Calculated properties

When gaseous SiH3(OiPr)⁺ (doublet, cation of: isopropoxysilane) is calculated with ωB97X-D3(BJ), the shortest Si-H distance (center to ligand) is 1.468 Å, the longest Si-H distance (center to ligand) is 1.479 Å, the Si-O distance is 1.759 Å, the smallest H-Si-H angle is 113 degrees, the largest H-Si-H angle is 116 degrees and the smallest H-Si-O angle is 103 degrees.
When gaseous SiH2(OMe) (name: dihydrido(methoxo)silicon) is calculated with ωB97X-D3(BJ), the shortest Si-H distance (center to ligand) is 1.487 Å, the longest Si-H distance (center to ligand) is 1.497 Å, the Si-O distance is 1.647 Å, the H-Si-H angle is 111 degrees, the smallest H-Si-O angle is 106 degrees and the largest H-Si-O angle is 110 degrees.
We ran ωB97X-D3(BJ) on gaseous SiH2(SMe2)⁻ (doublet, in loosely held pieces, anion of: (dimethyl sulfide)dihydridosilicon) and found that its shortest Si-H distance is 1.547 Å and its Si-S distance is 4.760 Å.
We ran ωB97X-D3(BJ) on gaseous SiH2(PMe3)⁻ (doublet, in loosely held pieces, anion of: dihydrido(trimethylphosphine)silicon) (remark: the ion is at best metastable) and found that its shortest Si-H distance is 1.544 Å and its Si-P distance is 4.670 Å.